Computed values

When Ge$_{6}$PbS$_{2}$Se$_{5}$ (C2/m, monoclinic) is calculated with r2SCAN meta-GGA, the D(E) averaged from about 0.4 eV below to about 0.4 eV above E$_{F}$ is 0.032 states/eV per atom.

We ran rMS-RPBEl on bismuth oxytelluride (I4/mmm, tetragonal) (remark: doubtful: it includes the strain energy of another functional's geometry) and found that its formation energy per atom is -0.72 eV per atom.

When Mo$_{9}$TiZr$_{2}$ (Immm, orthorhombic) is calculated with SevenNet-l3i5 (machine-learned potential), the mean atomic volume is 16.7 Å³ per atom.

When RuAu3Al4 (P4/mmm) is calculated with LDA (VWN), the D(E) averaged from about 0.2 eV below to about 0.2 eV above E$_{F}$ is 0.410 states/eV per atom.

We ran rMS-RPBEl on Mn$_{3}$Pt (Pm-3m, cubic) (remark: not the ground state) and found that its magnetic moment per atom is 0.82 Bohr magnetons per atom.

When C$_{3}$N$_{6}$Y$_{2}$ (C2/m, monoclinic) (+2% uniaxial strain along [010], other dimensions held) is calculated with SevenNet-l3i5 (machine-learned potential), the strain energy per atom is 1.862 meV atom⁻¹ and the uniaxial stress (tension positive) is 2.228 GPa.

When Ag$_{4}$Pd$_{2}$Ti (C2/m, monoclinic) (-0.5% uniaxial strain along [010]) is calculated with BLYP, the calculated E$_{gap}$ is 0.00 eV.

When InMnZr$_{2}$ (P4/mmm, tetragonal) (at 7.5 GPa) is calculated with AM05, the D(E) averaged from about 0.2 eV below to about 0.2 eV above E$_{F}$ is 0.930 states/eV per atom, the ⟨v$_{F}$⟩ is 3.647 10⁵ m/s, the DOS spin polarization near E$_{F}$ is -3.57 % and the largest single-site spin moment (m$_{max}$) is 2.922 μB.